{"compound": "Cs2ZnI3Cl", "space_group": "Immm", "method": "PET-MAD-S 1.6 (machine-learned potential)", "shear modulus (Hill average) [GPa]": 8.51, "Young's modulus (Hill average) [GPa]": 21.48, "Poisson's ratio (Hill average)": 0.262, "longitudinal speed of sound in a polycrystal [km/s]": 2.460, "transverse speed of sound in a polycrystal [km/s]": 1.397, "elastic Debye temperature [K]": 134.5}
{"compound": "YPSe4", "space_group": "P-1", "method": "rVV10", "shear modulus (Hill average) [GPa]": 11.28, "Young's modulus (Hill average) [GPa]": 29.14, "Poisson's ratio (Hill average)": 0.292}
{"compound": "CsNaS", "space_group": "R-3m", "method": "PET-OMAD-S (machine-learned potential)", "shear modulus (Hill average) [GPa]": 6.79, "Young's modulus (Hill average) [GPa]": 17.30, "elastic constant C11 [GPa]": 26.24, "elastic constant C12 [GPa]": 9.47, "elastic constant C13 [GPa]": 11.02, "elastic constant C33 [GPa]": 11.38}
{"compound": "BeMg2O3", "space_group": "Imm2", "method": "PET-OMat-S (machine-learned potential)", "shear modulus (Hill average) [GPa]": 63.32, "Young's modulus (Hill average) [GPa]": 164.0, "Poisson's ratio (Hill average)": 0.295, "longitudinal speed of sound in a polycrystal [km/s]": 8.782, "transverse speed of sound in a polycrystal [km/s]": 4.735, "elastic Debye temperature [K]": 722.1}